Calculated properties

DFT-r2SCAN run on hafnium disilicide (HfSi₂) (Cmcm), C49 structure with c < a < b, shearing of (010) planes toward [001], other stresses fully relaxed finished: strain normal to the shear plane at 19.2% shear strain = 3.2 %, strain normal to the shear plane at 21% shear strain = 4.0 %
DFT-r2SCAN run on ZrN (Fm-3m), in biaxial tension in (110), equal strains in the plane, free along its normal (remark: past the first instability in r2SCAN) finished: out-of-plane strain at 10% biaxial strain = -5.1 %, out-of-plane strain at 12% biaxial strain = -5.8 %, out-of-plane strain at 14% biaxial strain = -6.4 %, out-of-plane strain at 16% biaxial strain = -7.1 %, out-of-plane strain at 18% biaxial strain = -7.7 %, out-of-plane strain at 20% biaxial strain = -8.2 %
DFT-r2SCAN run on strontium fluoride (SrF₂) (Fm-3m), C1 fluorite lattice, fully relaxed shear along [100] on the (001) plane finished: strain normal to the shear plane at 1.4% shear strain = 0.0 %, strain normal to the shear plane at 3.5% shear strain = 0.0 %, strain normal to the shear plane at 7% shear strain = 0.1 %, strain normal to the shear plane at 10.5% shear strain = 0.2 %, strain normal to the shear plane at 14% shear strain = 0.3 %, strain normal to the shear plane at 17.5% shear strain = 0.7 %
DFT-r2SCAN run on cadmium telluride (CdTe) (F-43m), stretched equally in all directions within (100), thickness unconstrained (remark: past the first instability in r2SCAN) finished: out-of-plane strain at 20% biaxial strain = -29.4 %, out-of-plane strain at 22% biaxial strain = -31.7 %, out-of-plane strain at 24% biaxial strain = -34.2 %, out-of-plane strain at 25% biaxial strain = -36.1 %, out-of-plane strain at 26% biaxial strain = -38.1 %
DFT-r2SCAN run on indium (In) (I4/mmm), body-centred tetragonal structure, in shear on (011) along [11-1], other stresses relaxed (remark: in r2SCAN the structure is unstable, or nearly so, even before it's strained) finished: strain normal to the shear plane at 4.8% shear strain = 0.0 %
DFT-r2SCAN run on InAs (F-43m), in biaxial tension in (111), equal strains in the plane, free along its normal finished: out-of-plane strain at 24% biaxial strain = -9.8 %, out-of-plane strain at 26% biaxial strain = -10.6 %
DFT-r2SCAN run on AlTi₂C (P6₃/mmc), MAX phase, shear on the (10-10) plane in the [-12-10] direction, all other stress components relaxed finished: strain normal to the shear plane at 21% shear strain = 2.6 %, strain normal to the shear plane at 22.8% shear strain = 3.0 %, strain normal to the shear plane at 24.5% shear strain = 3.4 %
DFT-r2SCAN run on ruthenium metal (Ru) (Fm-3m), (111)[11-2] shear loading, all other σ_ij = 0 (remark: past the first instability in r2SCAN) finished: strain normal to the shear plane at 10.5% shear strain = 0.4 %, strain normal to the shear plane at 14% shear strain = 0.8 %, strain normal to the shear plane at 17.5% shear strain = 1.3 %, strain normal to the shear plane at 21% shear strain = 1.7 %, strain normal to the shear plane at 24.5% shear strain = 2.2 %
DFT-r2SCAN run on aluminum nitride (AlN) (P6₃mc), ordered alloy formed by replacing 1 out of every 8 Al atoms with C, Al₇CN₈ on the wurtzite lattice, uncharged Cm cell, pure shear on (10-10) toward [-12-10], all other stresses held at zero (remark: the cell distorts with no load, and only one orientation of that was followed) finished: strain normal to the shear plane at 1.4% shear strain = 0.0 %, strain normal to the shear plane at 3.5% shear strain = 0.1 %, strain normal to the shear plane at 7% shear strain = 0.5 %, strain normal to the shear plane at 10.5% shear strain = 1.0 %, strain normal to the shear plane at 14% shear strain = 1.7 %, strain normal to the shear plane at 17.5% shear strain = 2.4 %
DFT-r2SCAN run on scandium trialuminide (Al₃Sc) (Pm-3m), L1₂ structure, shear on (110) along [1-10], all other stresses relaxed finished: strain normal to the shear plane at 19.2% shear strain = 1.2 %, strain normal to the shear plane at 21% shear strain = 1.3 %
DFT-r2SCAN run on silicon carbide (SiC) (F-43m), stretched equally in all directions within (111), thickness unconstrained finished: out-of-plane strain at 0.8% biaxial strain = -0.1 %, out-of-plane strain at 2% biaxial strain = -0.4 %, out-of-plane strain at 4% biaxial strain = -0.7 %, out-of-plane strain at 6% biaxial strain = -0.9 %, out-of-plane strain at 8% biaxial strain = -1.2 %, out-of-plane strain at 10% biaxial strain = -1.4 %
DFT-r2SCAN run on titanium aluminide (TiAl) (P4/mmm), L1₀, (110)[1-10] shear, other stresses relaxed (remark: run without spin, though a magnetic state lies lower at the highest stress) finished: strain normal to the shear plane at 21% shear strain = -2.4 %, strain normal to the shear plane at 22.5% shear strain = -2.7 %, strain normal to the shear plane at 24.5% shear strain = -3.3 %, strain normal to the shear plane at 28% shear strain = -5.1 %
DFT-r2SCAN run on BeTe (F-43m), in shear on (111) along [1-10], other stresses relaxed finished: strain normal to the shear plane at 38.5% shear strain = 1.5 %, strain normal to the shear plane at 40.2% shear strain = 2.1 %
DFT-r2SCAN run on TaSi2 (P6222), C40 structure, in shear on (0001) along [01-10], other stresses relaxed finished: strain normal to the shear plane at 1.4% shear strain = 0.0 %, strain normal to the shear plane at 3.5% shear strain = 0.1 %, strain normal to the shear plane at 7% shear strain = 0.3 %, strain normal to the shear plane at 10.5% shear strain = 0.6 %, strain normal to the shear plane at 14% shear strain = 1.0 %, strain normal to the shear plane at 17.5% shear strain = 1.7 %
DFT-r2SCAN run on niobium trialuminide (NbAl₃) (I4/mmm), D0₂₂, equal biaxial tensile strain within the (100) plane, zero stress along the plane normal finished: out-of-plane strain at 0.8% biaxial strain = -0.5 %, out-of-plane strain at 2% biaxial strain = -1.1 %, out-of-plane strain at 4% biaxial strain = -2.3 %, out-of-plane strain at 6% biaxial strain = -3.5 %, out-of-plane strain at 8% biaxial strain = -4.9 %
DFT-r2SCAN run on platinum cobalt oxide (PtCoO₂) (R-3m), delafossite structure, in shear on (0001) along [0-110], other stresses relaxed (remark: run without spin, though a magnetic state lies lower at the highest stress) finished: strain normal to the shear plane at 1.4% shear strain = 0.0 %, strain normal to the shear plane at 3.5% shear strain = 0.0 %, strain normal to the shear plane at 7% shear strain = -0.2 %, strain normal to the shear plane at 10.5% shear strain = -0.3 %, strain normal to the shear plane at 14% shear strain = -0.6 %, strain normal to the shear plane at 17.5% shear strain = -0.9 %
DFT-r2SCAN run on zinc(II) oxide (ZnO) (P6₃mc), wurtzite, (0001)[1-100] shear at a fixed hydrostatic pressure of 8 GPa, other stress components relaxed, stress and strain relative to the hydrostatic state finished: strain normal to the shear plane at 1.4% shear strain = 0.0 %, strain normal to the shear plane at 3.5% shear strain = 0.1 %, strain normal to the shear plane at 7% shear strain = 0.2 %, strain normal to the shear plane at 10.5% shear strain = 0.3 %, strain normal to the shear plane at 14% shear strain = 0.5 %, strain normal to the shear plane at 17.5% shear strain = 0.6 %